DFT results

| Formula | Symmetry | measured | Theory | Formation energy [eV/atom] |
|---|---|---|---|---|
| ZrHfZn₄ | F4̄3m | - | MACE-MPA-0 (machine-learned potential) | -0.26 |
| Ag₂CdTiTe₄ | I4̄2m | - | PET-OMat-S (machine-learned potential) | -0.34 |
| PbSn₃Te₃Se | Amm2 | - | PBEsol | -0.34 |
| CsZn₄P₂As | P4/mmm | - | r2SCAN | -0.40 |
| Ba₂MgCaSe₄ | P2/m | - | r2SCAN | -2.05 |
| Co₅Ni | P4/mmm | - | HSE06 | -0.15 |
| TaPt | Pmma | - | r2SCAN | -0.66 |
| KN₃ | R3̄m | KN3 (I4/mcm): formation enthalpy -0.33 kcal/mol | PBEsol | -0.24 |